Formula & Space group & Method & Remark & top zone-centre optical mode [cm⁻¹] \\
\hline
Ru5Pt3Ni2 & P2/m & MACE-MPA-0 (machine-learned potential) & without LO-TO splitting & 216 \\